Task: estimate the optB88-vdW result for Na2TiCrSe4 in P2/m.
Answer: theoretical band gap 0.00 eV

Q: What does PBEsol give for tetragonal NaCd2AlSe4 in I-4, No. 82 (at 2 GPa)?
A: The theoretical band gap is 1.44 eV.

Q: What does HSE06 give for Mg3CdO4 in Pmmm (+1.5% uniaxial strain along [100])?
A: The theoretical band gap is 3.37 eV.

Q: What does HSE06 give for trigonal Al6P5As in P3m1, No. 156 (at 1.5 GPa)?
A: The theoretical band gap is 1.95 eV.

Task: estimate the rev-vdW-DF2 result for Rb2KRhF6 in Fm-3m.
Answer: theoretical band gap 2.15 eV

Q: What does HSE06 give for trigonal Mg5ZnS2Te4 in P3m1, No. 156?
A: The theoretical band gap is 2.50 eV.

Task: estimate the HSE06+D3(BJ) result for triclinic NbTe2Br2 in P-1, No. 2.
Answer: theoretical band gap 1.17 eV

Task: estimate the B1WC result for In2AlP2Sb in P3m1.
Answer: theoretical band gap 0.97 eV

Task: estimate the HSE06 result for monoclinic AlScInN3 in P2/m, No. 10.
Answer: theoretical band gap 2.50 eV

Q: What does HSE06 give for orthorhombic Rb2AuBr in Cmcm, No. 63 (in the unit cell of Rb2AuCl)?
A: The theoretical band gap is 0.79 eV.

Q: What does HISS+SOC give for tetragonal BaTiO3 in P4mm (-1.6% biaxial strain in the (110) plane)?
A: The theoretical band gap is 4.03 eV.
Experimentally, unstrained BaTiO3 (P4mm) has a band gap of 3.3 eV.

Q: What does CAM-B3LYP give for tetragonal BeAg2SnTe4 in I-4, No. 82?
A: The theoretical band gap is 3.64 eV.

Task: estimate the HSE06 result for tetragonal Li3InAl2Te6 in I-4, No. 82.
Answer: theoretical band gap 2.70 eV

Q: What does HSE06 give for monoclinic KNaCdS2 in P2/c, No. 13?
A: The theoretical band gap is 2.67 eV.

Q: What does DD-r²SCANH give for orthorhombic Ga3AlPAs3 in Pmm2, No. 25 (+3% biaxial strain parallel to (001), zero out-of-plane strain)?
A: The theoretical band gap is 1.45 eV.

Q: What does PBEsol give for tetragonal RbVSe2 in I-4m2, No. 119?
A: The theoretical band gap is 0.00 eV.